Computed values

r2SCAN meta-GGA gives V_N near the SiO<sub>2</sub>/Al<sub>0.25</sub>Ga<sub>0.75</sub>N interface on the polar faces of Al<sub>0.25</sub>Ga<sub>0.75</sub>N (0.7 Å into the Al0.25Ga0.75N from interface 2, the N face, (000-1), of Al0.25Ga0.75N against SiO2, total charge +1, reaction: among the atoms of the N vacancy + H2, a step that breaks Al-H, Ga-H, Ga-H and Si-H and forms Al-H, Ga-H, Ga-H and Si-H) (remark: one path at one site in one model; not checked against measurements) a ΔE<sub>rxn</sub> of 0.00 eV.